DFT results

According to r²SCAN, RhSi (space group Pnma) has a net moment of 0.00 μB/atom. At the r2SCAN+D4 level, NbGaSi (space group Cmcm) shows a net moment of 0.00 μB/atom.